Calculated properties

Formula	System	Theory	Remark	Energy change on moving the solute from a substitutional site in bulk NiAl to the segregation site [eV]
Co substituting for Ni at the Σ3 (112)[1-10] symmetric tilt grain boundary in CsCl-type NiAl	substituting on the most open Ni site, one solute atom per 0.80 nm²	r2SCAN	not checked against measurements	0.13